DFT results

Formula & Case & Method & Remark & Result \\
\hline
amorphous Ga-Zn oxide (Ga:Zn = 1:2) & Zn atom (bonded to 4 O at 1.96 to 2.16 Å), defect-free, quenched sample 4 & r2SCAN with semicore states & such values missed their lab check; a learned potential made the glass & ⁶⁷Zn quadrupole coupling C_Q (eQV_zz/h) 32.5 MHz \\
amorphous Ga-Zn mixed oxide with a molar Ga-to-Zn ratio of 1:1 & Zn atom (bonded to 4 O; 3.45 Å from the defect) at an O vacancy (charge +2; the missing O was bonded to 2 Ga and 1 Zn; nearest metals Ga at 2.7 Å, Ga at 3.2 Å, Ga at 3.3 Å, Zn at 3.4 Å and Ga at 3.5 Å) & r2SCAN & such values missed their lab check; a learned potential made the glass; includes a lasting rearrangement of the glass & ⁶⁷Zn quadrupole coupling C_Q (eQV_zz/h) 13.5 MHz; ηQ 0.80 \\
amorphous Ga-Zn mixed oxide with a molar Ga-to-Zn ratio of 1:5 & Zn atom (bonded to 4 O at 1.94 to 2.04 Å), defect-free, quenched sample 5 & r2SCAN with semicore states & such values missed their lab check; a learned potential made the glass & ⁶⁷Zn quadrupole coupling C_Q (eQV_zz/h) 20.7 MHz \\
amorphous Ga-Zn mixed oxide with a molar Ga-to-Zn ratio of 2:1 & Zn atom (bonded to 5 O; to 6 O without the defect; 3.83 Å from the defect) at an O vacancy (charge 0; the missing O was bonded to 2 Ga and 2 Zn; nearest metals Zn at 2.1 Å, Ga at 2.2 Å, Ga at 2.2 Å, Zn at 2.3 Å and Ga at 3.5 Å) & HSE06 on r2SCAN geometries & such values missed their lab check; a learned potential made the glass & ⁶⁷Zn quadrupole coupling C_Q (eQV_zz/h) 19.8 MHz \\